DFT results

K2InGaSn4 in P21 | r2SCAN+rVV10 | total magnetic moment per atom: 0.00 Bohr magnetons per atom
Ti4Hg3CaO12 in Im-3 | DFT-r2SCAN | G-modulus: 86 GPa | modulus of elasticity in tension: 227 GPa
Re4CaSi2 in P42/mnm | DFT-r2SCAN | theoretical density: 12.52 g/cm³ | ΔE vs. competing phases: -68 meV/atom | cohesive energy per atom: 6.29 eV/atom | D(EF): 0.29 per eV per atom
C14H3F4 in P-6 | DFT-r2SCAN | smallest eigenvalue of the plasma frequency tensor: 0.10 eV | plasma frequency anisotropy ωp,mid/ωp,max along the principal axes: 1 | planar-surface αs: 66 % | daylight transmittance at a film thickness of 10 nm: 95 % | −Re(ε)/Im(ε) at a wavelength of 633 nm: 0.00 | reflectance (633 nm): 4 %
yttrium sesquitelluride in Immm | r2SCANh | cell volume per atom: 35.8 A^3/atom
(10-17) CuPt2Ba surface in R-3m | DFT-r2SCAN | surface formation energy: 0.96 J m⁻²
(01-12) AlMg2B4O surface in R-3m | DFT-r2SCAN | WF: 3.05 eV
Na3BiSe3 in P213, carriers: electrons | HSE06 with spin-orbit coupling where it matters | average electron effective mass: 1.45 m0
MgLa2S3 in P-3m1 | r2SCAN+rVV10 | theoretical electronic band gap: 0.00 eV
ordered Mg0.25Zn0.75O in P3m1 | TASK | theoretical Eg^dir − Eg (TASK): 0.00 eV
TaTi2Sc7N10 in P63/mmc | DFT-r2SCAN | 555 nm reflectivity contrast between light polarizations: 5 points
AlSrSi5 in Pnma | DFT-r2SCAN | bulk elastic modulus: 76 GPa
PbHgS in P21/m, temperature: 600, bands: hse06 | Boltzmann transport at a constant relaxation time (r2SCAN's bands fitted to HSE06's, with spin-orbit coupling) | undoped Seebeck coefficient at 600 K: 92 uV/K
B2 CoHf in Pm-3m | r2SCAN+rVV10 | theoretical density: 12.53 g/cm³ | ΔE vs. competing phases: -169 meV/atom | cohesive energy per atom: 6.25 eV/atom | D(EF): 0.38 per eV per atom
ordered Ge0.75Si0.25O2 in P21/c | DFT-r2SCAN | formation energy: -2.06 eV/atom
(10-10) Te3S surface in P3121 | r2SCAN+rVV10 | ionization potential: 5.11 eV